We ran LAK with a full core hole on r2SCAN geometries on an O atom (neighbours Ga at 1.89 Å (which has 4 O), Ga at 1.96 Å (4 O), Ga at 2.01 Å (4 O); 1.77 Å from the defect) at an O vacancy (charge +2; the missing O was bonded to 2 Ga and 1 Zn; nearest metals Ga at 1.8 Å, Ga at 2.0 Å, Zn at 2.3 Å, Zn at 3.0 Å and Zn at 3.7 Å) in a-InGaZnO4 (low density, 5.24 g/cc) (broadening width 1 eV, energies corrected to reproduce the experimental peak in ZnO) (remark: such values missed their lab check; a learned potential made the glass; includes a lasting rearrangement of the glass) and found that its rising-edge energy at 0.25 Mb in the O K-edge absorption spectrum is 532.29 eV, its centre of gravity of the oxygen K-edge X-ray absorption spectrum over 528–548 eV is 538.31 eV and its O K-edge NEXAFS peak energy (sole peak) is 534.2 eV.